DFT results

HSE06 gives Be2Zn3S4Se (I-4m2) a theoretical band-gap energy of 3.87 eV.